DFT results

When SiMe3(NMe2) adsorbed on α-cristobalite SiO2(101) with 2.4 OSiMe3 and 2.4 OH per nm² (coverage 0.61 per nm², intact) is calculated with CCSD(T)-corrected RPA+rSE//r2SCAN+rVV10 (remark: not checked against measurements; one of several forms of this termination), the binding energy to the surface (negative if bound) is -0.50 eV.